formula & theory & remark & result \\
\hline
NbN(100) [Fm-3m] on ZnIn₂Te₄(100) [I-4] & r2SCAN+rVV10 & this method failed a lab check: work of separation & work of separation 0.69 J/m² \\
Ru(0001)/ZnO(10−10) (wurtzite type) interface & r2SCAN+rVV10 & this method failed a lab check: a work of adhesion's change between two substrates & work of separation 1.95 J/m²; work of adhesion (at most twice the metal's surface energy) 1.95 J/m²; contact angle 114 degrees \\
Cu₂SnS₃(010) [Cc] on PbS(110) [Fm-3m] & r2SCAN+rVV10 & - & work of separation 0.66 J/m²; shortest distance across 2.43 Å; interface dipole 0.58 eV \\
Sr(001)/Ti₂N(111) (anti-rutile type) interface & r2SCAN+rVV10 & - & work of separation 1.23 J/m²; work of adhesion (at most twice the metal's surface energy) 0.84 J/m²; contact angle 0 degrees; spacing 2.63 Å \\